Calculated properties

With r2SCAN, we obtain for BaNbO2N [P4mm] a Pugh's ratio B/G of 1.58, a longitudinal sound velocity vL of 5.55 km s⁻¹, a transverse sound velocity of 3.25 km s⁻¹, an average acoustic velocity of 3.60 km s⁻¹, a ΘD of 438 K and a minimum lattice thermal conductivity κ_min of 1.1 W/m·K.
Calculations on LaIr3P [I4mm] with r2SCAN (remark: metallic, and in good metals electrons carry most of the heat) yield a Pugh's ratio B/G of 2.62, a longitudinal sound velocity vL of 4.69 km s⁻¹, a transverse sound velocity of 2.36 km s⁻¹, an average acoustic velocity of 2.64 km s⁻¹, a ΘD of 303 K and a minimum lattice thermal conductivity κ_min of 0.78 W/m·K.
Calculations on RuIrZn intermetallic [I4mm] with r2SCAN (remark: metallic, and in good metals electrons carry most of the heat) yield a Pugh's ratio B/G of 1.94, a longitudinal sound velocity vL of 5.22 km s⁻¹, a transverse sound velocity of 2.89 km s⁻¹, an average acoustic velocity of 3.21 km s⁻¹, a ΘD of 398 K and a minimum lattice thermal conductivity κ_min of 1.1 W/m·K.
Calculations on Sr5CaSb4 [C2/m] with r2SCAN+rVV10 yield a Pugh's ratio B/G of 2.21, a longitudinal sound velocity vL of 3.32 km s⁻¹, a transverse sound velocity of 1.77 km s⁻¹, an average acoustic velocity of 1.97 km s⁻¹, a ΘD of 175 K and a minimum lattice thermal conductivity κ_min of 0.34 W/m·K.